crystal  symmetry  method  result
BaMgSn  P4/nmm  r2SCAN  average volume per atom 33.2 A^3/atom
Gd2Hf4O11  Cm  r2SCAN  net spin moment 0.00 Bohr magnetons per atom
Ga3N2O2F11  P2_1/c  HSE06  calculated E_gap 5.35 eV
AlWO4  C2/m  HSE06  calculated E_gap 2.34 eV